DFT results

[r2SCAN with spin–orbit coupling] monoclinic thorium titanate (ThTi2O6) in #15, p-type transport: Seebeck coefficient at 300 K and a carrier concentration of 1e+18 cm⁻³ = 746 μV/K, Seebeck coefficient at 300 K and a carrier concentration of 1e+19 cm⁻³ = 547 μV/K, Seebeck coefficient at 300 K and a carrier concentration of 1e+20 cm⁻³ = 350 μV/K, Seebeck coefficient at 300 K and a carrier concentration of 1e+21 cm⁻³ = 162 μV/K